First-principles data

## freestanding (0001)-oriented α-Al2O3 (corundum structure, R-3c) film 7 cation layers thick, indexed on a 4.8 × 4.8 × 13.0 Å cell, 2×2 cell, bare, doped with 1 Y for Al per 78 Å² cell, dopants in the second cation layer
one-shot HSE06 on r²SCAN+rVV10 orbitals and geometries results
remark: not checked against measurements
solution energy (taking up bixbyite Y2O3 and giving off corundum): 2.511 eV per Y

## the gas-phase reaction Si(NHMe)4 → Si(NHMe)3 + NHMe
a collision-limit estimate on r²SCAN-D4//PBE0-D3(BJ) results
remark: not checked against measurements
upper-bound log10 k(p→∞) at 200 °C, with k in s⁻¹: -24.1
upper-bound log10 k(p→∞) at 300 °C, with k in s⁻¹: -16.3
upper-bound log10 k(p→∞) at 400 °C, with k in s⁻¹: -10.9

## an isolated pair of neutral Zn and Pb atoms, lowest electronic state found, relative to the separate atoms
scalar-relativistic LDA results
remark: not checked against measurements; lacks spin-orbit coupling, which matters here
V(r = 1.8 Å): 4.598 eV
V(r = 2 Å): 1.023 eV
V(r = 2.2 Å): -0.453 eV
V(r = 2.4 Å): -0.979 eV

## tetragonal P42/nmc HfO2 with Gd and Ta substituting 6.25% and 6.25% of the cations, respectively, stress-free, one quasi-random Hf28Gd2Ta2O64 cell
r²SCAN+rVV10 results
remark: not checked against measurements; the tetragonal cell is distorted, and is tetragonal only on average
average high-frequency dielectric constant ε_∞: 4.77

## HfO2 (space group P42/nmc), Pd at an interstitial site (Pd(i))
DFT-HSE06 results
remark: this charge state isn't settled
nearest-neighbor Pd-O distance (charge state +4): 1.95 Å
nearest-neighbor Pd-O distance (charge state +2): 1.95 Å
nearest-neighbor Pd-O distance (charge state +1): 2.11 Å
nearest-neighbor Pd-O distance (charge state 0): 2.13 Å
nearest-neighbor Pd-O distance (charge state -1): 2.18 Å

## O vacancy near the amorphous HfO2/amorphous InGaZnO4 interface, 5.1 Å into the amorphous InGaZnO4 from interface 1, at a site bonded to 2 Ga + 1 In + 1 Zn
DFT-HSE06 results
remark: one site in one model; shallow levels aren't counted; the defect moves or rebonds away from this site; a lower structure may be missing
lowest-formation-energy charge state across the whole amorphous InGaZnO4 band gap: 2 e

## wurtzite GaN alloyed with In at 8.33% of the cation sites, (0001) film at -3% biaxial strain, one quasi-random Ga44In4N48 cell, single domain
DFT (LDA) results
remark: not checked against measurements
C11: 396 GPa
C12: 181 GPa
C13: 118 GPa
C33: 456 GPa
C44: 84 GPa

## O vacancy near the amorphous Al2O3/amorphous SiO2 interface, 3.0 Å into the amorphous SiO2 from interface 2, at a site bonded to 2 Si
DFT-HSE06 results
remark: one site in one model
total spin magnetic moment (q = +1): 1 μ_B
shortest Si-Si distance across the vacancy in charge state +1: 4.26 Å
largest Hirshfeld atomic magnetic moment, on Si, in charge state +1: 0.69 μ_B